Crystal  Symmetry  Method  Result
MoHf₂C₃  #156  PET-OMat-S (machine-learned potential)  shear modulus (VRH average) 39.43 GPa; E_VRH 109.9 GPa; C11 238.3 GPa; C12 151.9 GPa; C13 136.3 GPa; C33 225.7 GPa
CsRbSiH₆  #216  MACE-MPA-0 (machine-learned potential)  shear modulus (VRH average) 3.17 GPa; E_VRH 8.95 GPa; highest Gamma-point phonon wavenumber of the calculated cell 1719 cm-1; energy relative to the composition-weighted average of Cs₂SiH₆ and Rb₂SiH₆ in their Fm3̄m forms 9.822 meV/atom; Poisson's ratio from the Hill-averaged bulk and shear moduli 0.413; aggregate compressional wave velocity VP 2.755 km s⁻¹